Calculated properties

α-cristobalite SiO₂(101) surface with 4.9 single silanol groups per nm², band of the Si-O stretch of OH bonded to Si (mixed with the symmetric N-C stretch of CH3 bonded to N; one mode per cell) at the reacting site after the step O-H* + HfCp(NMe2)3 → O-Hf(NMe2)3* + CpH, 1.6 nm² surface cell by rev-vdW-DF2 (remark: the product may have lower forms) => average interatomic distance in the bonds that stretch 1.620 Å